First-principles data

An O atom (bonded to 1 In and 2 Ga; 2.94 Å from the defect) at interstitial H (charge -1; as H on metal; nearest metals Zn at 1.7 Å, In at 2.0 Å, Zn at 2.4 Å, Ga at 3.2 Å and In at 3.2 Å) in amorphous In-Ga-Zn oxide (In:Ga:Zn = 4:2:3) was studied in LAK on r2SCAN geometries (remark: such values missed their lab check; a learned potential made the glass; usually not the lowest form at this charge), where its quadrupole coupling C_Q of ¹⁷O equals 5.63 MHz.

An O atom (bonded to 2 In and 2 Zn at 1.95 to 2.20 Å) in amorphous mixed oxide of indium, gallium and zinc in the atomic proportions 5:1:3 (defect-free quenched configuration #4) was studied in r2SCAN (remark: such values missed their lab check; a learned potential made the glass), where its quadrupole coupling C_Q of ¹⁷O equals -1.80 MHz and its field-gradient asymmetry η equals 0.87.

An O atom (bonded to 3 In at 2.12 to 2.19 Å) in underdense amorphous InGaZnO$_4$ of density 4.75 g/cm³ (defect-free quenched configuration #1) was studied in r2SCAN (remark: such values missed their lab check; a learned potential made the glass), where its quadrupole coupling C_Q of ¹⁷O equals 5.14 MHz and its field-gradient asymmetry η equals 0.68.

Within r2SCAN, an O atom (neighbours Ga at 1.86 Å (which has 5 O), Ga at 1.90 Å (4 O), In at 2.05 Å (5 O); 2.48 Å from the defect) at an O vacancy holding one H (charge +1; as H on metal; the missing O was bonded to 3 In and 1 Ga; nearest metals Ga at 1.7 Å, In at 2.3 Å, In at 2.6 Å, In at 2.7 Å and In at 3.3 Å) in amorphous In-Ga-Zn oxide (In:Ga:Zn = 3:1:1) (remark: such values missed their lab check; a learned potential made the glass) is found to have a quadrupole coupling C_Q of ¹⁷O of 5.35 MHz and a field-gradient asymmetry η of 0.20.

An O atom (bonded to 1 In, 1 Ga and 2 Zn at 1.89 to 2.11 Å) in amorphous mixed oxide of indium, gallium and zinc in the atomic proportions 1:2:1 (defect-free quenched configuration #1) was studied in r2SCAN with semicore states (remark: such values missed their lab check; a learned potential made the glass), where its quadrupole coupling C_Q of ¹⁷O equals 1.65 MHz.

An O atom (bonded to 3 In; 3.09 Å from the defect) at interstitial H (charge -1; as a hydroxyl; nearest metals In at 2.8 Å, In at 2.8 Å, In at 2.9 Å, In at 3.0 Å and In at 3.1 Å) in amorphous mixed oxide of indium, gallium and zinc in the atomic proportions 2:1:1 was studied in r2SCAN (remark: such values missed their lab check; a learned potential made the glass; it may ionize in a larger cell; metals trap two of the electrons, and in HSE06 such forms are almost never as stable as charge +1; includes a lasting rearrangement of the glass), where its quadrupole coupling C_Q of ¹⁷O equals 3.98 MHz and its field-gradient asymmetry η equals 0.36.

An O atom (bonded to 4 In at 2.09 to 2.29 Å) in amorphous In$_2$O$_3$ (defect-free quenched configuration #4) was studied in HSE06 on r2SCAN geometries (remark: such values missed their lab check; a learned potential made the glass), where its quadrupole coupling C_Q of ¹⁷O equals 1.62 MHz.

Within r2SCAN, an O atom (neighbours Ga at 1.91 Å (which has 5 O), Ga at 1.92 Å (5 O), Zn at 2.02 Å (5 O); 2.94 Å from the defect) at an O vacancy (charge 0; the missing O was bonded to 2 Ga and 2 Zn; nearest metals Ga at 1.5 Å, Ga at 1.7 Å, Zn at 2.5 Å, Zn at 2.6 Å and Ga at 3.3 Å) in a-GaZnO (Ga:Zn = 5:1) (remark: such values missed their lab check; a learned potential made the glass) is found to have a quadrupole coupling C_Q of ¹⁷O of -2.29 MHz and a field-gradient asymmetry η of 0.23.